Task: estimate the GGA-PBE result for InGa3Al2N6 [P-4m2] (under biaxial strain of +3% in the (001) plane).
Answer: calculated band gap 1.35 eV

Task: estimate the GLLB-SC result for Ca3Ga2N4 [C2/c].
Answer: calculated band gap 3.63 eV